1. BaInGa2Ge (space group C2), (100) surface plane, 4.8 Å film: DFT-r2SCAN vacuum work function 3.76 eV
2. NbW4Mo (space group P3m1), (11-20) surface, 9.0 Å film: DFT-PBEsol vacuum work function 4.76 eV
3. BaCo2Ga5 (space group Immm), (100) surface plane, 10.1 Å film: DFT-r2SCAN vacuum work function 3.97 eV
4. La3Pd2Si2N3 (space group I4/mmm), (100) surface plane, 7.7 Å film: r²SCAN+SOC vacuum work function 2.87 eV
5. LaNi2Ga (space group R-3m), (11-20) surface plane, 12.4 Å film: DFT-PBEsol vacuum work function 3.68 eV
6. Ti4RuAlN2 (space group P-6m2), (11-20) surface, 7.3 Å film: r²SCAN+SOC vacuum work function 3.45 eV
7. YAuCuSi2 (space group I-4m2), (100) surface plane, 6.1 Å film: DFT-r2SCAN vacuum work function 4.34 eV
8. CuP4 (space group P21/c), (010) surface plane, 9.7 Å film: DFT-r2SCAN vacuum work function 5.12 eV
9. PbSnSe2 (space group R-3m), (11-20) surface, 10.6 Å film: DFT-PBEsol vacuum work function 4.18 eV
10. RuAl2 (space group Fddd), (100) surface, 8.2 Å film: HLE16 vacuum work function 5.24 eV
11. Sc5Si3 (space group I4/mcm), (101) surface, 7.1 Å film: DFT-r2SCAN vacuum work function 3.47 eV
12. La2ScAg (space group P4mm), (110) surface, 15.1 Å film: DFT-r2SCAN vacuum work function 2.94 eV
13. TiAl2 (space group Pmmn), (100) surface plane, 6.2 Å film: r²SCAN+rVV10 vacuum work function 3.75 eV
14. RhPtGe2 (space group Pmn21), (010) surface plane, 11.1 Å film: DFT (LDA) vacuum work function 5.00 eV
15. HfTa3C2As2 (space group P3m1), (11-20) surface plane, 8.3 Å film: rev-vdW-DF2 vacuum work function 4.39 eV
16. Cs2TlMnCl6 (space group Fm-3m), (110) surface plane, 14.9 Å film: DFT-r2SCAN vacuum work function 5.62 eV
17. Ti3Ru2Pt (space group P4/mmm), (110) surface plane, 4.4 Å film: r²SCAN+SOC vacuum work function 4.27 eV
18. AgCu2Zn3 (space group P4/mmm), (110) surface plane, 6.0 Å film: r²SCAN+SOC vacuum work function 4.57 eV
19. RhCo2 (space group P4/nmm), (001) surface plane, 10.4 Å film: DFT-PBEsol vacuum work function 5.12 eV
20. Mn3Ni2 (space group P4/mmm), (110) surface, 7.8 Å film: AM05 vacuum work function 4.19 eV
21. CoPtNi2Al4 (space group P4mm), (110) surface plane, 6.1 Å film: DFT-r2SCAN vacuum work function 4.89 eV
22. MgPt2Si2 (space group C2/m), (010) surface plane, 13.7 Å film: EV93 vacuum work function 3.90 eV
23. Fe5Ni6Cu (space group Cmmm), (010) surface plane, 10.5 Å film: DFT-PBEsol vacuum work function 4.79 eV
24. Co3PtPd2 (space group C2/m), (100) surface, 21.9 Å film: DFT-r2SCAN vacuum work function 4.60 eV
25. Sr2Ru3O8 (space group C2/m), (110) surface plane, 5.4 Å film: DFT-PBEsol (remark: doubtful) vacuum work function 3.59 eV
26. CaCo2Si2, film with its surfaces parallel to the (100) planes, about 10 Å thick, with Ni for the outermost Co: DFT-HSE06 vacuum work function 3.92 eV
27. BaSnCuSe3, film with its surfaces parallel to the (001) planes, about 9 Å thick (on the ordered crystal's own axes), with S for the outermost Se: MS-B86bl vacuum work function 4.45 eV
28. Ti2MnIn (space group P4/mmm), (110) surface plane, 8.5 Å film: r²SCAN+rVV10 vacuum work function 4.62 eV
29. LiSnAs (space group R-3m), (10-11) surface plane, 3.6 Å film: DFT (LDA) vacuum work function 3.83 eV
30. RuIr (space group I41/amd), (110) surface plane, 8.1 Å film: MS-PBEl vacuum work function 4.36 eV
31. Ti3C2O (space group C2/m), (010) surface plane, 13.6 Å film: DFT-HSE06 vacuum work function 2.96 eV
32. Nb5Cu (space group P4/mmm), (110) surface, 7.0 Å film: GAM vacuum work function 4.38 eV